## WAu (Pm-3m, no. 221), (110) surface plane, 4.5 Å thick film
EAM (force field) results
surface energy: 0.96 J m-2

## Ga₅Ge (Cmmm, no. 65), (010) surface plane, 11.9 Å thick film
PET-MAD-S 1.6 (machine-learned potential) results
surface energy: 0.55 J m-2

## YFeSi (P4/nmm, no. 129), (100) surface plane, 8.0 Å thick film
PBEsol results
surface energy: 1.92 J m-2

## SrCaGe (P-62m, no. 189), (10-10) surface plane, 20.8 Å thick film
AM05 results
remark: doubtful: it includes the strain energy of another functional's geometry
surface energy: 0.83 J m-2

## HfCoGe (Pnma), (100) surface, 16.0 Å film
PBEsol results
surface energy: 2.42 J m-2

## FePt4Ni3 (I4/mmm), (100) surface, 5.7 Å film
HSE06 results
remark: doubtful: it includes the strain energy of another functional's geometry
surface energy: 2.04 J m-2

## ScZrRuIn (P4mm), (110) surface, 4.5 Å film
HSE06 results
remark: doubtful: it includes the strain energy of another functional's geometry
surface energy: 1.50 J m-2

## Co4Al5Si (C2/m), (010) surface, 7.9 Å film
r²SCAN-L results
remark: doubtful: it includes the strain energy of another functional's geometry
surface energy: 1.82 J m-2

## U2Ru2Sn (P4/mbm), (100) surface, 11.2 Å film
PBEsol results
surface energy: 1.88 J m-2

## Ti₄Al₃ (P6₃/m, no. 176), (0001) surface plane, 4.5 Å thick film
HSE06 results
remark: doubtful: it includes the strain energy of another functional's geometry
surface energy: 1.93 J m-2

## CuIn₆Sb₂ (P-62m, no. 189), (10-10) surface plane, 20.4 Å thick film
r²SCAN results
surface energy: 0.27 J m-2

## MgZrRh (Pnma, no. 62), (001) surface plane, 4.1 Å thick film
LDA results
remark: doubtful: it includes the strain energy of another functional's geometry
surface energy: 2.03 J m-2

## BaPd₂Ga (R-3m, no. 166), (11-20) surface plane, 13.1 Å thick film
PBEsol results
surface energy: 0.94 J m-2

## Mn4CuS8 (F-43m), (001) surface, 4.6 Å film
HSE06 results
remark: not the ground state; doubtful: it includes the strain energy of another functional's geometry
surface energy: 0.28 J m-2

## Cu₂InGaSe₂Te₂ (C2, no. 5), (100) surface plane, 14.7 Å thick film
SG4 results
remark: doubtful: it includes the strain energy of another functional's geometry
surface energy: 0.56 J m-2

## AmP (Fm-3m), (001) surface, 11.2 Å film
MS-B86bl results
remark: doubtful: it includes the strain energy of another functional's geometry
surface energy: 0.75 J m-2

## VW₅Mo₆ (Immm, no. 71), (001) surface plane, 19.9 Å thick film
PBEsol results
surface energy: 3.33 J m-2

## AgAl (P4/mmm, no. 123), (100) surface plane, 10.0 Å thick film
HSE06 results
remark: doubtful: it includes the strain energy of another functional's geometry
surface energy: 0.91 J m-2

## CaSn₂Bi₂ (Cmcm, no. 63), (001) surface plane, 9.2 Å thick film
PBEsol results
surface energy: 0.53 J m-2

## YSc₂N₃ (P4/nmm, no. 129), (100) surface plane, 9.8 Å thick film
MS-PBEl results
remark: doubtful: it includes the strain energy of another functional's geometry
surface energy: 2.28 J m-2

## CoNi₂ (P-3m1, no. 164), (0001) surface plane, 6.0 Å thick film
EAM (force field) results
surface energy: 1.80 J m-2

## RbAu₂AsS₄ (I222, no. 23), (010) surface plane, 11.8 Å thick film
PBEsol results
surface energy: 0.10 J m-2

## KNaPdSe2 (Cmc21), (110) surface, 3.6 Å film
r²SCAN results
remark: doubtful: it includes the strain energy of another functional's geometry
surface energy: 0.61 J m-2

## bismuth selenide (R-3c, no. 167), (0001) surface plane, 9.7 Å thick film
r²SCAN results
surface energy: 0.30 J m-2

## Ba₄PBiO (I4mm, no. 107), (100) surface plane, 7.7 Å thick film
r²SCAN results
surface energy: 0.61 J m-2

## barium zinc oxysulfide (Pca2₁, no. 29), (100) surface plane, 9.4 Å thick film
vdW-DF3-opt1 results
remark: doubtful: it includes the strain energy of another functional's geometry
surface energy: 0.50 J m-2

## K₃CrH₆ (Fm-3m, no. 225), (110) surface plane, 8.9 Å thick film
r²SCAN+rVV10 results
remark: doubtful: it includes the strain energy of another functional's geometry
surface energy: 0.50 J m-2

## Sr₂UCu₂S₅ (C2/m, no. 12), (010) surface plane, 5.9 Å thick film
HSE06 results
remark: doubtful: it includes the strain energy of another functional's geometry
surface energy: 0.91 J m-2

## CuFe₂S₃ (Pnma, no. 62), (010) surface plane, 4.8 Å thick film
LDA results
remark: doubtful: it includes the strain energy of another functional's geometry
surface energy: 1.05 J m-2

## MgHfPtPd (F-43m, no. 216), (110) surface plane, 11.4 Å thick film
PET-OMat-S (machine-learned potential) results
surface energy: 1.27 J m-2

## SrTl₃ (Pm-3m, no. 221), (111) surface plane, 14.1 Å thick film
optB88-vdW results
remark: doubtful: it includes the strain energy of another functional's geometry
surface energy: 0.52 J m-2

## Cd₄HgS₄Se (Imm2, no. 44), (010) surface plane, 6.3 Å thick film
PBEsol results
surface energy: 0.40 J m-2